Compound, Case, Functional, Remark, Initial-state chemical shift of the Zn 1s binding energy from its mean in the defect-free film [eV], "ΔEB(Zn 1s, initial state) with respect to the same site in the defect-free cell [eV]"
InGaZnO4 (amorphous), "Zn atom (bonded to 4 O; 3.74 Å from the defect) at an O vacancy holding one H (charge +1; as H on metal; the missing O was bonded to 1 In, 1 Ga and 1 Zn; nearest metals Ga at 1.8 Å, Zn at 2.1 Å, In at 2.4 Å, Zn at 3.0 Å and Ga at 3.5 Å)", DFT-r2SCAN, "not checked against measurements; a learned potential made the glass; includes a lasting rearrangement of the glass; without the cell's charged background, about 0.2 eV higher per unit of positive charge; with the core hole its sign may differ", 0.26, 0.25